Simulation summary

formula; symmetry; case; method; remark; result
Pd3CoGe2Si2; Pm; -; r2SCAN meta-GGA; -; density of electronic states g(E) within roughly 0.2 eV on either side of the Fermi level 0.278 states/eV per atom
Zn3MgSe2Te2; Pm; -; HSE06 hybrid DFT; -; calculated band gap 2.03 eV
SnRbCsF6; P3m1; (10-10) biaxial strain, ε = +1%; DFT-LDA; -; calculated smallest valence-to-conduction band gap at the same k-point 5.130 eV
SnPdNi2; F-43m; -; WC; -; "density of electronic states g(E) within roughly 0.2 eV on either side of the Fermi level 0.660 states/eV per atom; average Fermi velocity 5.118 10⁵ m/s"
Ni2PdFe; R3m; -3% strain applied along the [0001] axis; EAM (force field); -; average volume per atom 12.1 Å3/atom
ZnPd2Lu4Mg; R-3m; -; MACE-MPA-0 (machine-learned potential); without LO-TO splitting; ω_max(Γ) 211 cm^-1
CuLiBr2; P-4m2; (001) biaxial strain, ε = -0.75%; PET-MAD-S 1.6+D3(BJ) (machine-learned potential); -; average volume per atom 22.3 Å3/atom
ordered Si2.5Ge0.5N4; Pm; (001) biaxial strain, ε = +1.5%; GGA-PBE; -; "hole eff. mass (directional harmonic avg.) 1.074 m₀; elastic strain energy 6.382 meV atom⁻¹; average in-plane stress (tensile positive) 6.213 GPa"
Ti2ZrSr3O9; P-3m1; -1.5% strain applied along the [0001] axis; rigid-ion Morse (force field); -; "elastic strain energy 2.331 meV atom⁻¹; uniaxial stress (tension positive) -3.893 GPa"
ordered PbS0.4Se0.6; C2/m; -; r2SCAN meta-GGA; -; "density 7.841 g/cm^3; ⟨d_NN⟩ 3.020 angstrom; unit cell dimension a 14.29 angstrom; length of lattice vector b 4.312 angstrom; unit-cell edge length c 10.55 angstrom; interaxial angle β in the conventional cell 119.5 °"
Ga3NAs2; P3m1; -1% uniaxial strain along [0001]; PBE+D4; -; density of electronic states g(E) within roughly 0.2 eV on either side of the Fermi level 0.101 states/eV per atom
Sc2InN3; P-3m1; -; DFT-LDA; -; "frequency of the lowest Γ-point optical mode (negative values denote imaginary frequencies) 123.3 cm^-1; ⟨ε_∞⟩ 9.502"